Calculated properties

Q: What does DFT-r2SCAN give for Sr on Nb's site in B-Nb2O5 in C2/c?
A: The d_min(Sr–O), q = +3 is 2.32 Å, the displacement of Sr from the lattice site in charge state +3 is 0.40 Å, the d_min(Sr–O), q = +1 is 2.33 Å, the displacement of Sr from the lattice site in charge state +1 is 0.54 Å, the d_min(Sr–O), q = 0 is 2.33 Å and the displacement of Sr from the lattice site in charge state 0 is 0.47 Å.

Q: What does DD-RSH-CAM give for Sr_{Zr} in zircon (ZrSiO4)?
A: The d_min(Sr–O), q = 0 is 2.26 Å, the displacement of Sr from the lattice site in charge state 0 is 0.21 Å, the d_min(Sr–O), q = -1 is 2.27 Å, the displacement of Sr from the lattice site in charge state -1 is 0.09 Å, the d_min(Sr–O), q = -2 is 2.33 Å and the displacement of Sr from the lattice site in charge state -2 is 0.00 Å.